Simulation summary

SrGa₂As₂O₇ [R32]
functional: r2SCAN with HSE06 band edges
remark: The perfect crystal gains by a distortion that a defect or a carrier set off in another calculation, so it is probably unstable at 0 K, and these numbers are for the undistorted form
p-type doping limit above the VBM: 1.42 eV
n-type doping limit below the CBM: 1.64 eV